compound; space group; theory; remark; result
a-GaNdO3 on InGaAs2; -; dielectric-dependent PBE0; "a learned potential made the glass; this method failed its lab check; 4f levels left out"; theoretical energy gap of the insulator 5.163 eV
PdCoO2(0001)/NbPd3(112) interface; -; r2SCAN+rVV10; -; "interfacial work of separation 5.08 J m⁻²; shortest interatomic distance across the interface 2.58 angstrom; work function difference (PdCoO2 minus NbPd3) -0.33 eV"
Hf(0001) on a LiYF4(112) substrate; -; r2SCAN+rVV10 with HSE06 band edges; -; Schottky barrier to the conduction band 3.28 eV
F-43m TaRuSb(110) on R3c BiAlO3(11-20); -; r2SCAN+rVV10 with HSE06 band edges; -; valence band offset Ev(TaRuSb) − Ev(BiAlO3) 2.23 eV
a-Be2Y2O5 on MoS2 monolayer; -; dielectric-dependent PBE0; "a learned potential made the glass; this method failed its lab check"; theoretical energy gap of the insulator 6.578 eV
I4/m Nb5Te4(110) on R-3c Ga2O3(01-12); -; r2SCAN+rVV10; -; "shortest interatomic distance across the interface 2.21 angstrom; dipole-induced potential shift at the interface -0.05 eV"
a-SiO2/largely crystalline HfO2 with a layer of (Be,P)Ox, Be:P = 50:50, at 3.6×10¹⁴ cations/cm²; -; r2SCAN meta-GGA; "a learned potential made the glass; this method failed its lab check"; "ΔVth -0.170 V; added thickness 1.301 angstrom; energy relative to the crystalline oxide, normalised per cation -0.069 eV"
I41/amd Mo2N(001) on Fm-3m PbSe(100); -; r2SCAN+rVV10; this method failed a lab check: work of separation; interfacial work of separation 1.47 J m⁻²
a-Ti0.9Ca0.1O1.9 on GaN; -; dielectric-dependent PBE0; a learned potential made the glass; theoretical energy gap of the insulator 4.566 eV
Si1−xGex (x = 0.28125)/Si heterojunction, coherently strained to (110)-oriented Si0.25Ge0.75; -; HSE06+SOC; -; "conduction band offset Ec(Si) − Ec(Si0.71875Ge0.28125) -0.161 eV; valence band offset Ev(Si0.71875Ge0.28125) − Ev(Si) 0.147 eV; theoretical band gap Eg of Si0.71875Ge0.28125 0.923 eV; theoretical band gap Eg of Si 0.909 eV"
Cr(100)/CuInTe2(001) contact; -; r2SCAN+rVV10 with HSE06 band edges; this method failed a lab check: a barrier's change between two metals on one substrate; "Schottky barrier to the conduction band 0.65 eV; Schottky barrier to the valence band 0.18 eV"
ThGe(100)/Mo5Ge3(100) interface; -; r2SCAN+rVV10; -; "interfacial work of separation 2.05 J m⁻²; shortest interatomic distance across the interface 2.47 angstrom; work function difference (ThGe minus Mo5Ge3) -0.16 eV"
Sn(110)/cubic HfO2(111) interface; -; r2SCAN+rVV10; this method failed a lab check: work of separation; interfacial work of separation 0.42 J m⁻²
As2Te3(001)/GdVO4(100) interface; -; r2SCAN+rVV10; -; "interfacial work of separation 0.30 J m⁻²; shortest interatomic distance across the interface 2.84 angstrom; dipole-induced potential shift at the interface -0.18 eV"
Al1 Cu1 Te2; I-42d; r2SCAN meta-GGA; a coarse k-mesh leaves it low; electronic dielectric constant 8.2
C2/m Nb2Se(100) on C2/c GdNbO4(110); -; r2SCAN+rVV10 with HSE06 band edges; "this method failed a lab check: a barrier's change between two metals on one substrate; 4f levels left out"; "Schottky barrier to the conduction band 1.56 eV; Schottky barrier to the valence band 3.62 eV"